the third transition state in the aqueous cleavage of the Si-Si bond of SiH2(SiH3)-SiH3 (a cluster model of silicon) by OH⁻, 2 further explicit waters, etchant at 1 mol/L, associative path; at this point: H transfer / ωB97M-V/SMD//B3LYP-D4 / intrinsic atomic orbital charge on the central Si 0.85 e / intrinsic atomic orbital charge on the leaving Si -0.02 e
second intermediate in the aqueous cleavage of the Si-Si bond of SiH(OSiH3)2-SiH3 (a cluster model of silicon's native oxide) by NH2O⁻, 3 further explicit waters, etchant at 1 mol/L, associative path; at this point: with the bond broken and a new group on the center / ωB97M-V/SMD//B3LYP-D4 / intrinsic atomic orbital charge on the central Si 1.69 e / intrinsic atomic orbital charge on the leaving Si -0.30 e
TS-4 in the aqueous HF<sub>2</sub>⁻ etching of SiO<sub>2</sub>, modelled as Si-O bond cleavage in the SiF<sub>3</sub>-OSiH<sub>3</sub> cluster, 6 further explicit waters, etchant at 1 mol/L, associative path; at this point: Si-O breaks / ωB97M-V/SMD//B3LYP-D4 / intrinsic atomic orbital charge on the central Si 2.09 e / intrinsic atomic orbital charge on the leaving O -0.90 e
third intermediate in the aqueous cleavage of the Si-Si bond of SiH2F-SiH3 (a cluster model of silicon) by NH2O⁻, 3 further explicit waters, etchant at 1 mol/L, associative path; at this point: with the bond broken and a new group on the center / ωB97M-V/SMD//B3LYP-D4 / intrinsic atomic orbital charge on the central Si 1.41 e / intrinsic atomic orbital charge on the leaving Si -0.29 e
the intermediate in the aqueous cleavage of the Si-Si bond of SiH2(SiH3)-SiH3 (a cluster model of silicon) by water, 6 further explicit waters, in pure water, direct path with no adduct; at this point: with the bond broken and a new group on the center / ωB97M-V/SMD//B3LYP-D4 / intrinsic atomic orbital charge on the central Si 0.83 e / intrinsic atomic orbital charge on the leaving Si -0.18 e / Si-O Wiberg bond order (new bond) 0.74
fourth transition state in the aqueous cleavage of the Si-Si bond of SiH3-SiH3 (a cluster model of silicon) by F⁻, 6 further explicit waters, etchant at 1 mol/L, associative path; at this point: H transfer / ωB97M-V/SMD//B3LYP-D4 / intrinsic atomic orbital charge on the central Si 1.05 e / intrinsic atomic orbital charge on the leaving Si -0.07 e
third intermediate in the aqueous cleavage of the Si-Si bond of SiF2-Si on an edge of a ten-atom cage cut from silicon and capped with H, as on a (100) face (a cluster model of silicon) by acid hydrolysis with H3O⁺, 3 further explicit waters, etchant at 1 mol/L, associative path; at this point: with the bond broken and a new group on the center / ωB97M-V/SMD//B3LYP-D4 / intrinsic atomic orbital charge on the central Si 1.65 e / intrinsic atomic orbital charge on the leaving Si -0.39 e / Si-O Wiberg bond order (new bond) 0.74
third TS in the Si-Ge bond-breaking reaction between OH⁻(aq) and the SiGe model cluster SiH<sub>2</sub>(GeH<sub>3</sub>)-GeH<sub>3</sub>, no further explicit waters, etchant at 1 mol/L, associative path; at this point: H transfer / ωB97M-V/SMD//B3LYP-D4 / intrinsic atomic orbital charge on the central Si 0.91 e / intrinsic atomic orbital charge on the leaving Ge -0.05 e
the second intermediate in the aqueous cleavage of the Si-Ge bond of Si(GeH3)(OH)2-GeH3 (a cluster model of SiGe) by OH⁻, 2 further explicit waters, etchant at 1 mol/L, associative path; at this point: with the bond broken and a new group on the center / ωB97M-V/SMD//B3LYP-D4 / intrinsic atomic orbital charge on the central Si 1.56 e / intrinsic atomic orbital charge on the leaving Ge -0.38 e